Q: What does rev-vdW-DF2 give for CHOH adsorbed on the Mo(110) surface precovered with 1.8 × 10^14 CH<sub>2</sub>CHCHCH<sub>2</sub>/cm² (in-plane cell area 1.12 nm²) (remark: the layer has a lower arrangement that the search missed)?
A: The d<sub>min</sub>(C–Mo), adsorbate C to surface Mo is 2.17 Å, the d<sub>min</sub>(H–Mo), adsorbate H to surface Mo is 1.92 Å, the carbon–hydrogen bond length in the adsorbate is 1.19 Å, the carbon–oxygen bond length in the adsorbate is 1.41 Å and the oxygen–hydrogen bond length in the adsorbate is 0.98 Å.